DFT results

compound  system  method  remark  common logarithm of the net per-site reaction rate in s⁻¹ at 150 °C, competition from other reactions ignored  common logarithm of the net per-site reaction rate in s⁻¹ at 250 °C, competition from other reactions ignored  common logarithm of the net per-site reaction rate in s⁻¹ at 350 °C, competition from other reactions ignored
amorphous SiO2 with 4.1 OH per nm²  reaction O-H* + Ru(C6H6)(chd) → O-Ru(C6H6)(chd·H)* (Ru(C6H6)(chd) = (benzene)(1,3-cyclohexadiene)ruthenium) at a full inhibitor layer of acetic acid (bound by AcOH + OH* → C2H3O2* + H2O; 3.4 per nm²), 1.45 nm² cell, gas at 10 Pa  transition-state theory on rev-vdW-DF2//r²SCAN+rVV10  not checked against measurements; a spectator ligand has slipped on or left its metal; one patch of a glass that a learned potential made; the product can fall back, so it assumes a further step that takes 1 s; the slab has a lower form; with estimated vibrations  -25.7  -23.6  -22.2